Computed values

Calculations on C [Fd$\bar{3}$m, no. 227] ((110) in-plane biaxial strain of +3%, no out-of-plane cell relaxation) with GW (G0W0@PBE) yield a calculated electronic band gap of 5.17 eV. In the lab, unstrained C (diamond, Fd-3m) shows a band gap of 5.45 eV.